DFT results

Q: What does scalar-relativistic r2SCAN give for an isolated system of one neutral nitrogen atom and one neutral selenium atom (lowest electronic state located, positive if the negative end points away from Se)?
A: The dipole moment (1.5 Å apart) is 2.16 D.

Task: estimate the ωB97M-V//ωB97X-D3(BJ) result for the gas-phase dissociation SeH(OMe)⁺ → Se(OMe) + H⁺ (remark: not checked against measurements).
Answer: dissociation energy at 0 K 7.69 eV

Task: estimate the r2SCAN+rVV10//rev-vdW-DF2 result for the reaction RuF5* + Si(CH3)3* → RuF4* + SiF(CH3)3* on Ru(0001) (remark: this method puts whole depositions too far uphill).
Answer: reaction energy (each species adsorbed separately) -0.48 eV

Task: estimate the r2SCAN on HSE06 geometries result for a substitutional nitrogen impurity at the oxygen site paired with a substitutional nitrogen impurity at the oxygen site (N_O–N_O) in beta-Ga2O3 (C2/m, No. 12) (charge +1, spin 1/2, on the O site with 3 Ga at a mean 1.87 Å and the O site with 3 Ga at a mean 1.87 Å, about C2h symmetry, nucleus: Ga with 4 O at 1.83 to 1.86 Å, 4.16 Å from the atom with the most spin, mean of 4 alike) (remark: this charge is never the stable one).
Answer: quadrupole coupling eQVzz/h of ⁶⁹Ga 16.2 MHz and net spin on the atom (in its Voronoi cell) 0.000 electrons

Q: What does RPBE//rev-vdW-DF2 give for the reaction Al(CH3CH(CH2)CH3)(CH2CHCH2)* → Al(CH2CHCH2)* + CH3CH(CH2)CH3* on Al/Co-terminated CoAl(110) (remark: this method puts whole depositions too far uphill)?
A: The reaction energy (each species adsorbed separately) is 0.55 eV.

Q: What does DD-PBE0 on HSE06 geometries give for the oxygen self-interstitial (O_i) in bixbyite In2O3 (Ia-3, No. 206) (charge -1, spin 1/2, about C1 symmetry, nucleus: In with 7 O at 2.14 to 2.38 Å, 2.38 Å from the atom with the most spin) (remark: this charge is never the stable one; the isotropic part lacks core polarization)?
A: The isotropic ¹¹⁵In hyperfine coupling a is -154 MHz and the axial ¹¹⁵In hyperfine coupling b (A∥ = a + 2b) is 4.49 MHz.

Task: estimate the r2SCAN with HSE06 band edges result for interstitial Pt in diamond-cubic Ge (Fd-3m) (in the growth that favours it most, with chemical potentials relative to the elements of -1.02 eV for Pt) (remark: an unsure finite-size correction; a lower state may be missing; not checked against measurements).
Answer: formation energy with Fermi level at valence band top (charge 0) 2.72 eV and formation energy with Fermi level in mid gap 2.72 eV

Task: estimate the B2GP-PLYP-D3(BJ)//ωB97X-D3(BJ) result for the gas-phase dissociation RuH2(PF3)2 → RuH(PF3)2 + H (remark: not checked against measurements).
Answer: bond dissociation energy at 0 K 2.88 eV